| Crystal | Symmetry | Method | Result |
|---|---|---|---|
| Sc3AlO | Pm-3m | LDA | density of states N(E) averaged over approximately E_F ± 0.2 eV 0.592 states/eV per atom; Voigt–Reuss–Hill shear modulus 76.65 GPa; Young's modulus (Voigt–Reuss–Hill average) 189.3 GPa; stiffness matrix element C11 220.3 GPa; stiffness matrix element C12 68.38 GPa; stiffness matrix element C44 77.10 GPa |
| A15 Mo3Si | Pm-3n | LDA | minimum optical phonon frequency ω_min at the Γ point (imaginary modes negative) 140.7 1/cm |